bond-breaking step MoCl5* → MoCl4* + chlorine adatom on molybdenum (110) with a preadsorbed NH density of 10.7 nm⁻², A = 1.12 nm² by optB88-vdW//rev-vdW-DF2 (remark: the same calculation in rev-vdW-DF2 missed its lab check on clean surfaces' barriers; the barrier may be too high, as the path starts above the reactants' lowest state; the layer rearranges into a higher form than its reference, and a lower one may exist) -> apparent activation barrier, referenced to the gas-phase reactant -1.69 eV
Σ7 (21-30) twin boundary in WC-type WC by PBEsol (remark: not checked against measurements) -> GBE (grain boundary energy) 3.203 J/m2
vacuum-separated HfO2 (111) slab containing 5 cation planes and constructed from the cubic structure (space group Fm-3m), in-plane lattice relaxed, with areas as cut, bare, held to its symmetry by r²SCAN+rVV10 (remark: not checked against measurements; keeps its phase only while its symmetry is held) -> interlayer separation Δz between cation planes 1 and 2 (plane 1 at the surface, two-face average) 2.955 Å, interlayer separation Δz between cation planes 2 and 3 (plane 1 at the surface, two-face average) 3.005 Å
SiGe (F-43m) with C on 1.56% of the Ge sites (3.7×10²⁰ cm⁻³), ordered alloy, periodic array of neutral dopants, at the undoped r2SCAN lattice, no spin-orbit coupling by LAK on r²SCAN geometries (remark: not checked against measurements) -> energy of the L-point electron valley measured from the conduction-band edge, without doping 0.451 eV, dopant-induced change in the L-valley offset from the conduction band edge -0.010 eV
amorphous In-Zn-O with In:Zn = 5:1, O atom (bonded to 3 In; 3.35 Å from the defect) at an O vacancy (charge 0; the missing O was bonded to 4 In; nearest metals In at 2.1 Å, In at 2.2 Å, In at 2.6 Å, In at 2.7 Å and Zn at 3.3 Å) by HSE06 on r²SCAN geometries (remark: such values missed their lab check; a learned potential made the glass; the structure isn't a minimum in HSE06) -> ¹⁷O quadrupole coupling C_Q (eQV_zz/h) 4.27 MHz
Mn(EtCp)2 adsorbed on bare Cu(111), non-dissociative adsorption, θ = 0.67 nm⁻² by rev-vdW-DF2 (remark: the same calculation in r2SCAN+rVV10 missed its lab check) -> E_ads (negative for stable adsorption) -1.02 eV
InAs, substitutional Te impurity at the As site (Te_As), charge state +1 by r2SCAN -> Te displacement from the ideal lattice site 0.00 Å
amorphous InGaZnO4 quenched at 270 K/ps, Zn atom (bonded to 4 O at 1.86 to 2.15 Å), defect-free, melt-quenched sample 2 by r2SCAN (remark: such values missed their lab check; a learned potential made the glass) -> ⁶⁷Zn quadrupolar coupling constant C_Q 31.2 MHz, electric-field-gradient (EFG) asymmetry η 0.62